- LaCo2Ga3 (Cmcm): DFT (r2SCAN) average volume of lanthanum atoms by Bader partitioning 22.6 Å^3, average volume of cobalt atoms by Bader partitioning 14.2 Å^3, average volume of gallium atoms by Bader partitioning 16.7 Å^3
- Cs3U3SnS8 (R-3m): hybrid DFT (HSE06) computed band gap 0.7 eV